Simulation summary

- amorphous HfO2 film surface with an areal OH density of 6.7/nm², reaction O-H* + HfCl4 → O-HfCl3* + HCl at a full inhibitor layer of imidazole (bound by imidazole + OH* → C3H3N2* + H2O; 3.3 per nm²), surface cell area 1.19 nm²: r2SCAN+rVV10 (remark: not checked against measurements; one patch of a glass that a learned potential made) ΔEr for forming the adsorbed products from the non-interacting reactants -1.25 eV
- amorphous SiO2 film surface with an areal OH density of 4.1/nm², reaction O-H* + RuCpEt(CO)2 → O-RuEt(CO)2* + CpH (RuCpEt(CO)2 = dicarbonyl(cyclopentadienyl)(ethyl)ruthenium) at a full inhibitor layer of bis(dimethylamino)dimethylsilane (bound by SiMe2(NMe2)2 + H* → SiC4H12N* + C2H7N; 2.1 per nm²), surface cell area 1.45 nm²: optB88-vdW//r2SCAN+rVV10 (remark: not checked against measurements; one patch of a glass that a learned potential made; the slab has a lower form) ΔEr for forming the adsorbed products from the non-interacting reactants 1.28 eV
- bare Ru(0001) surface, reaction [C2H3O2]* + Ru(acac)2(CO)2 → [C2H3O2]Ru(acac)2(CO)* + CO (Ru(acac)2(CO)2 = bis(acetylacetonato)dicarbonylruthenium) at a full inhibitor layer of acetic acid (bound by AcOH → C2H3O2* + ½ H2; 7.6 per nm²), supercell area 1.57 nm², p_gas = 10 Pa: transition-state theory on rev-vdW-DF2//r2SCAN+rVV10 (remark: not checked against measurements; with estimated vibrations) Ea for desorption of the gaseous product (Arrhenius, 250 °C) 0.34 eV, log10 k_des (k_des in s⁻¹) for the gaseous product at 250 °C 12.1
- bare TiN(100), bis(cyclopentadienyl)nickel adsorbed on a full inhibitor layer of aniline (bound by aniline → C6H6N* + ½ H2; 4.5 per nm²), less one molecule per cell,, 1.78 nm² cell: r2SCAN+rVV10 (remark: not checked against measurements) molecular adsorption energy (negative if bound) -0.69 eV
- (2×1)-O/W(110) with 1/2 ML of O at 3-fold sites, bis(cyclopentadienyl)ruthenium adsorbed, surface cell area 1.13 nm²: RPBE//r2SCAN+rVV10 (remark: not checked against measurements) molecular adsorption energy (negative if bound) 0.35 eV
- bare Cu(111) surface, reaction AlHMe2 → AlHMe* + Me* (AlHMe2 = hydridodimethylaluminium) at a full inhibitor layer of aniline (bound by aniline → C6H6N* + ½ H2; 5.4 per nm²), supercell area 1.48 nm², p_gas = 10 Pa: transition-state theory on optB88-vdW//r2SCAN+rVV10 (remark: not checked against measurements; an inhibitor lifts off the surface, over an unknown barrier; from a constrained structure, not a true saddle; includes a rearrangement of the surface; other bonds change too; the inhibitors move aside, over an unknown barrier; the product can fall back, so it assumes a further step that takes 1 s; the top may be a constrained point on the way into the layer; with estimated vibrations) log₁₀ of the net reaction rate per surface site (s⁻¹) at 150 °C, side reactions ignored -7.4, log₁₀ of the net reaction rate per surface site (s⁻¹) at 250 °C, side reactions ignored -8.3, log₁₀ of the net reaction rate per surface site (s⁻¹) at 350 °C, side reactions ignored -8.9